wurtzite AlN (space group P63mc), Ge on Al's site next to Zn on Al's site, charge -1, spin 1/2, about C1 symmetry, nucleus: Al with 4 N at 1.89 to 1.90 Å, 5.22 Å from the atom with the most spin by PBEsol on HSE06 geometries (remark: this charge is never the stable one) → quadrupole coupling constant CQ(²⁷Al) 1.87 MHz, N↑ − N↓ in the atom's Voronoi cell 0.004 electrons
theta-alumina, defect pair of a Si substitutional on Al and a Si substitutional on Al (Si_Al–Si_Al), charge +1, spin 1/2, on the Al site with 4 O at a mean 1.77 Å and the Al site with 4 O at a mean 1.77 Å, about Cs symmetry, nucleus: Al with 6 O at 1.86 to 2.06 Å, 3.43 Å from the atom with the most spin, mean of 2 alike by r2SCAN on HSE06 geometries (remark: this charge is never the stable one) → quadrupole coupling constant CQ(²⁷Al) 3.55 MHz, N↑ − N↓ in the atom's Voronoi cell 0.007 electrons